Simulation summary

## vacuum-separated ZrO2 (110) slab containing 6 cation planes and constructed from the tetragonal structure (space group P42/nmc), indexed on a 3.6 × 3.6 × 5.2 Å cell, with 1 HCl taken up on each face per 26 Å² cell
r2SCAN+rVV10 results
remark: not checked against measurements; it may have no barrier to the lower form; sensitive to the arrangement of H; only metastable
avg. bond length of OH bound to 2 cations (lower-E_vac face): 2.08 angstrom
average Bader charge of OH bridging 2 cations on the termination with the lower vacuum level: -0.64 e

## amorphous InGaO_x (In/Ga = 1/2), O atom (neighbours Ga at 2.05 Å (which has 5 O), In at 2.13 Å (4 O), Ga at 2.14 Å (6 O), In at 2.17 Å (6 O)), defect-free, quenched sample 1, 1 eV broadening, energy scale calibrated to ZnO's measured peak
r2SCAN with a full core hole results
remark: not checked against measurements; a learned potential made the glass
O K-edge absorption cross section at the 1st of 2 peaks: 0.93 Mb
O K-edge absorption cross section at the 2nd of 2 peaks: 0.91 Mb